crystal; functional; remark; n at 1550 nm
amorphous arsenic-antimony-selenium (17 at.% As, 53 at.% Sb and 30 at.% Se); r2SCAN with HSE06's shift; a learned potential made the glass; 4.902
amorphous germanium-tellurium-selenium-sulfur (28 at.% Ge, 22 at.% Te, 7 at.% Se and 43 at.% S); r2SCAN with HSE06's shift; a learned potential made the glass; 2.543
amorphous germanium-silicon-selenium (5 at.% Ge, 28 at.% Si and 67 at.% Se); r2SCAN with HSE06's shift; a learned potential made the glass; 2.169
amorphous gallium-germanium-tellurium-selenium (8 at.% Ga, 28 at.% Ge, 14 at.% Te and 50 at.% Se); r2SCAN with HSE06's shift; a learned potential made the glass; 2.878